scandium bismuth sulfide Sc$_{5}$Bi$_{3}$S (space group P6$_{3}$/mcm), (11$\bar{2}$2) surface plane, Bi-terminated, with 2 Sc beneath | r2SCAN | E$_{vac}$ − E$_{F}$: 3.53 eV
intermetallic Nb$_{2}$Be$_{17}$(0001) surface (space group R$\bar{3}$m), Nb$_{2}$Be$_{6}$-terminated, with Be beneath | r2SCAN | E$_{vac}$ − E$_{F}$: 5.03 eV
intermetallic SrIn$_{4}$(0 0 1) surface (space group C2/m), In-terminated, with In and In beneath | r2SCAN | E$_{vac}$ − E$_{F}$: 4.20 eV
intermetallic Ti$_{2}$VIn(1 0 1) surface (space group P4/mmm), V-terminated, with Ti beneath | r2SCAN | E$_{vac}$ − E$_{F}$: 3.50 eV
yttrium scandium aluminum carbide Y$_{2}$Sc$_{4}$Al$_{3}$C$_{3}$ (space group C2/c), (1 1 0) surface plane, Sc-terminated, with C and Y beneath | r2SCAN | E$_{vac}$ − E$_{F}$: 2.85 eV
La2CuAl7 (space group P4mm), (001) surface, ending in half a plane of La over Al, 2 Al and Al | r2SCAN | E$_{vac}$ − E$_{F}$: 2.93 eV
intermetallic YNiIn$_{2}$(0 1 0) surface (space group Cmcm), Y-terminated, with 2 In beneath | r2SCAN | E$_{vac}$ − E$_{F}$: 3.23 eV
CsCl-type VRu(1 1 0) surface, VRu-terminated, with VRu beneath | r2SCAN | E$_{vac}$ − E$_{F}$: 4.81 eV
intermetallic Y$_{5}$PdAl$_{4}$(1 0 0) surface (space group P4/mmm), PdAl$_{4}$-terminated, with 5 Y beneath | r2SCAN | E$_{vac}$ − E$_{F}$: 4.09 eV
sodium lithium ruthenium oxide NaLi$_{2}$Ru$_{6}$O$_{12}$ (space group P$\bar{6}$), (11$\bar{2}$0) surface plane, NaLi$_{2}$-terminated, with O beneath | r2SCAN | E$_{vac}$ − E$_{F}$: 2.84 eV
palladium indium selenide Pd$_{8}$In$_{2}$Se (space group P4/mmm), (1 0 1) surface plane, terminated by a half layer of Pd, with Pd and Pd beneath | r2SCAN | E$_{vac}$ − E$_{F}$: 4.45 eV
vanadium iron germanide V$_{2}$Fe$_{3}$Ge$_{2}$ (space group R3m), (01$\bar{1}$2) surface plane, Fe-terminated, with 2 Ge beneath | r2SCAN | E$_{vac}$ − E$_{F}$: 4.47 eV
palladium selenide Pd$_{7}$Se$_{2}$ (space group P2$_{1}$/c), (1 0 0) surface plane, Pd-terminated, with Pd and Se beneath | r2SCAN | E$_{vac}$ − E$_{F}$: 4.80 eV
Ag$_{3}$VSe$_{2}$S$_{2}$(2 0 1) surface (space group Cmm2), terminated by 2 S, with V beneath | r2SCAN+rVV10 | E$_{vac}$ − E$_{F}$: 5.69 eV
intermetallic YRh$_{4}$Ga$_{2}$Al(10$\bar{1}$1) surface (space group R$\bar{3}$m), Ga-terminated, with Rh beneath | r2SCAN | E$_{vac}$ − E$_{F}$: 3.64 eV
intermetallic GdFe$_{4}$Al$_{8}$(1 1 0) surface (space group I4/mmm), terminated by 2 Fe, with 2 Al beneath | r2SCAN | E$_{vac}$ − E$_{F}$: 3.95 eV
strontium vanadium oxide SrV$_{6}$O$_{11}$ (space group P6$_{3}$/mmc), (10$\bar{1}$1) surface plane, terminated by a half layer of O, with V and VO$_{4}$ beneath | r2SCAN | E$_{vac}$ − E$_{F}$: 4.44 eV
intermetallic ScNiRu(0 0 1) surface (space group Imma), Sc-terminated, with 2 Ru beneath | r2SCAN | E$_{vac}$ − E$_{F}$: 3.54 eV
nickel germanide Ni$_{19}$Ge$_{12}$ (space group C2), (0 0 1) surface plane, Ni$_{2}$Ge$_{3}$-terminated, with 3 Ni, Ni$_{2}$Ge$_{3}$, 3 Ni and NiGe$_{3}$ beneath | r2SCAN | E$_{vac}$ − E$_{F}$: 4.54 eV
intermetallic Sr$_{3}$Hg$_{2}$(1 1 0) surface (space group P4/mbm), terminated by a half layer of Sr, with Sr beneath | r2SCAN | E$_{vac}$ − E$_{F}$: 2.58 eV
B19 MgCd(1 0 0) surface, MgCd-terminated, with MgCd beneath | r2SCAN | E$_{vac}$ − E$_{F}$: 4.01 eV
intermetallic Cu$_{7}$Ag(0 1 0) surface (space group Cmmm), terminated by a half layer of CuAg, with 2 Cu beneath | r2SCAN | E$_{vac}$ − E$_{F}$: 4.35 eV
vanadium chromium aluminum boride VCr$_{2}$AlB$_{4}$ (space group Pmmm), (1 0 0) surface plane, Cr$_{2}$B$_{2}$-terminated, with VAlB$_{2}$ beneath | r2SCAN | E$_{vac}$ − E$_{F}$: 4.97 eV
NdNi2Si2 (neodymium nickel silicide) (space group I4/mmm, No. 139), (001) facet, top layer Nd, then Si | r2SCAN | E$_{vac}$ − E$_{F}$: 2.62 eV
intermetallic MoAl$_{12}$(1 0 0) surface (space group Im$\bar{3}$), terminated by 4 Al, with MoAl$_{4}$ beneath | r2SCAN | E$_{vac}$ − E$_{F}$: 4.11 eV
CsCl-type ScRh(1 0 0) surface, terminated by a half layer of Rh, with Sc beneath | r2SCAN | E$_{vac}$ − E$_{F}$: 3.53 eV
BaAu$_{2}$SbAs(0 0 1) surface (space group P2$_{1}$/m), terminated by a half layer of Au, with Sb beneath | r2SCAN+rVV10 | E$_{vac}$ − E$_{F}$: 4.98 eV
hexavanadium tridecaoxide(2 0 $\bar{1}$) surface (space group C2/m), O-terminated, with O and V beneath | r2SCAN | E$_{vac}$ − E$_{F}$: 5.75 eV
platinum boride Pt$_{2}$B (space group P6$_{3}$/mmc), (10$\bar{1}$1) surface plane, B-terminated, with Pt beneath | r2SCAN | E$_{vac}$ − E$_{F}$: 5.28 eV
titanium tungsten nitride TiWN$_{2}$ (space group P4/mmm), (1 0 0) surface plane, terminated by a half layer of WN, with TiN beneath | r2SCAN | E$_{vac}$ − E$_{F}$: 3.83 eV
intermetallic Hf$_{3}$Zr$_{2}$Fe$_{2}$(2 0 $\bar{1}$) surface (space group C2/m), Hf-terminated, with Fe beneath | r2SCAN | E$_{vac}$ − E$_{F}$: 3.57 eV
TaW2Mo (space group Immm), (011) surface, ending in Mo over W | r2SCAN | E$_{vac}$ − E$_{F}$: 3.78 eV